Calculations on orthorhombic PtCo2IrSi4 in Pmmm with PBEsol yield a theoretical VBM–CBM gap of 0.00 eV.